Computed values

## non-polar orthorhombic (Pbcn) Hf0.5Zr0.5O2 with Sn on 6.25% of the cation sites, clamped to the polar phase's (001) plane at -2% biaxial strain, in its own lowest orientation, one quasi-random Hf15Zr15Sn2O64 cell
r²SCAN+rVV10 results
average Bader charge per Sn atom: 2.62 e
average Bader charge per Hf atom: 2.74 e
average Bader charge per Zr atom: 2.70 e
average Bader charge per O atom: -1.36 e

## amorphous phase of InGaZnO4, reaction In-O + H2S → In-SH + H-O of one molecule with one In-O bond, site: one bond selected for low TS energy, length: 2.09 Å, attacked In neighbours: 5 O, leaving O neighbours: 1 Zn + 2 In, angles to the bond at O: 93°, 132°
PBE0-D3(BJ) on r²SCAN+rVV10 geometries results
remark: not checked against measurements; a learned potential made the glass; other bonds change too; the search is unsure in glasses with a metal; includes a lasting rearrangement of the glass
energy of the pre-reaction complex relative to the gas-phase molecule and the bare glass: 1.00 eV

## O-covered Mo(110) (2×1, 0.5 ML, threefold hollows), band of the rock of NH2 bonded to two Mo (mixed with the twist of NH2 bonded to two Mo; the lower in wavenumber of 2 such; one mode per cell) at the reacting site after the step NH3 → NH2* + H* (NH3 dissociates at a bond to H), 1.1 nm² surface cell
rev-vdW-DF2 results
remark: not checked against measurements; the product may have lower forms
out-of-plane IR intensity per cell: 0.1 km/mol

## Ge(100)-(2×1), with one SH and one H on each dimer, and every SH on the same side of the row, etch step (*Ge)2(*GeH)Ge(SH) + HBr(g) → (*Ge)2(*GeH)GeBr + H2S(g) (HBr replacing SH), at the Ge that starts bonded to S at 2.27, Ge at 2.45, Ge at 2.46 and Ge at 2.51 Å, whose 2.27 Å bond breaks, 1.28 nm² cell
transition-state theory on HSE06-D3(BJ)//r²SCAN+rVV10 results
remark: r2SCAN+rVV10 missed its lab check on barriers
log₁₀ of the barrier-crossing rate (s⁻¹ per free site) from the gas phase at 25 °C and 1 Torr: -3.1
log₁₀ of the barrier-crossing rate (s⁻¹ per free site) from the gas phase at 250 °C and 1 Torr: -0.9
log₁₀ of the barrier-crossing rate (s⁻¹ per free site) from the gas phase at 600 °C and 1 Torr: 0.4
log10 of the elementary-step rate constant in s⁻¹ from the adsorbed state at T = 25 °C: 0.2
log10 of the elementary-step rate constant in s⁻¹ from the adsorbed state at T = 250 °C: 5.4
log10 of the elementary-step rate constant in s⁻¹ from the adsorbed state at T = 600 °C: 8.2

## CH3CH2CHCH2* dissociation to CH3CHCHCH2* + H* at the (100) surface of rhodium
harmonic transition-state theory on rev-vdW-DF2 results
remark: this method missed its lab check on barriers
log10(k_f/s⁻¹) at 200 °C: 11.7
log10(k_f/s⁻¹) at 300 °C: 11.9
log10(k_f/s⁻¹) at 400 °C: 12.1
log10(k_rev/s⁻¹) at 300 °C, per site at unit coverages: 6.5
common logarithm of the reaction probability per molecule striking the surface from the gas at 300 °C: 0.0

## antipolar orthorhombic (Pbca) Hf0.5Zr0.5O2 with Sc on 12.5% of the cation sites and compensating vacancies on 3.12% of the O sites, clamped to the polar phase's (111) plane at +2% biaxial strain, in its own lowest orientation, one quasi-random Hf14Zr14Sc4O62 cell
r²SCAN+rVV10 results
average Bader charge per Sc atom: 2.13 e
average Bader charge per Hf atom: 2.72 e
average Bader charge per Zr atom: 2.69 e
average Bader charge per O atom: -1.36 e

## AuAl2 (space group No. 225), Hf impurity, element-rich limits at μ_i = μ_i(pure element) or where a vacancy formation energy reaches zero, other compounds neglected
PBEsol on r²SCAN geometries results
remark: the same calculation in r2SCAN missed its lab check
equilibrium activation energy Q for diffusion via Al vacancies in the Au-rich limit, measured from its lowest-energy site: 2.06 eV
equilibrium activation energy for diffusion by the Al vacancy mechanism, relative to its most stable site (Al-rich limit): 2.74 eV

## Ni2Al3 (space group P-3m1), dissolved Be, rich limits set by the pure elements or spontaneous vacancies, ignoring other compounds
RPBE on r²SCAN geometries results
remark: the same calculation in r2SCAN missed its lab check; this route is in doubt
equilibrium activation energy for diffusion by the Ni vacancy mechanism, relative to its most stable site (Ni-rich limit): 5.65 eV
equilibrium activation energy Q for diffusion via Al vacancies in the Ni-rich limit, measured from its lowest-energy site: 2.77 eV
equilibrium activation energy Q for diffusion via Ni vacancies in the Al-rich limit, measured from its lowest-energy site: 2.73 eV
equilibrium activation energy for diffusion by the Al vacancy mechanism, relative to its most stable site (Al-rich limit): 4.81 eV

## monoclinic HfO2 (space group P21/c), W on Hf's site next to a vacancy of O, charge +2, spin 1, on the O site with 3 Hf at a mean 2.08 Å, about C1 symmetry, nucleus: O with 1 W at 2.17 Å and 3 Hf at 2.17 to 2.23 Å, 2.17 Å from the atom with the most spin
r²SCAN on HSE06 geometries results
quadrupolar coupling constant χ of oxygen-17: -1.23 MHz
N↑ − N↓ in the atom's Voronoi cell: 0.051 electrons

## amorphous indium gallium oxide with an atomic In:Ga ratio of 2:1, In atom (with a share of the trapped electrons; neighbours O at 2.14, 2.20, 2.20 and 2.25 Å; nearest metal In at 3.13 Å; 1.84 Å from the defect) at an O vacancy (charge 0; the missing O was bonded to 4 In; nearest metals In at 1.8 Å, In at 1.9 Å, In at 2.4 Å, In at 2.5 Å and Ga at 3.5 Å)
LAK ΔSCF on r²SCAN geometries results
remark: not checked against measurements; a learned potential made the glass
In 3d core-level binding energy shift relative to the In average in the defect-free film: -0.47 eV

## clean NiSi(010) (Pnma setting, b the shortest axis), C atom (bonded to H and 2 C, and to Si of the surface) of adsorbed MgCp2 (with a ligand detached from its metal), coverage = 0.89/nm2
RPBE ΔSCF on r²SCAN+rVV10 geometries results
remark: not checked against measurements; the thin slab distorts; the surface is metastable, as it has a lower form; partly dissociated, with a bond stretched by over 18%; at best metastable, as a reacted form is lower
core-level C 1s binding-energy shift (relative to C bonded to H, 2 C and Mg in gaseous MgCp2, after adding the adsorbate-free surface's work function): -0.99 eV

## cleavage of the Ge–Ge bond in Ge(GeH3)(OH)2-GeH3 (Ge cluster model) by F⁻ in aqueous solution, associative path, 1 extra explicit water, 1 M etchant
ωB97M-V/SMD//B3LYP-D4 results
remark: this method missed its lab check; with so few waters the separated reactants lie too high, so the etchant seems too reactive
G(product complex) − G(separated reactants) at 25 °C: -11.3 kJ/mol